DFT results

Within one-shot HSE06 on r²SCAN+rVV10 orbitals and geometries, a free-standing (111) film of 5 cation layers cut from monoclinic (P21/c) ZrO2 (with 1 × (3 O replaced by 2 N) on each face per 49 Å² cell) (remark: this method missed its lab check; the k-mesh can miss a band edge) is found to have a bulk-referenced ionization potential (average of the two surfaces) of 7.32 eV.